DFT results

Formula	Theory	d_TS(C-H), breaking bond [Å]	Transition-state H–O distance for the bond being formed [Å]	Magnitude of the TS imaginary frequency with the slab atoms held fixed [cm-1]	q_Bader(ads) at the TS [e]	ZPE correction to the forward barrier [eV]
CHC(O)CHCO + O → CC(O)CHCO + OH reaction with all species adsorbed on Ru(10-11)	rev-vdW-DF2	1.40	1.23	1516	-2.13	-0.14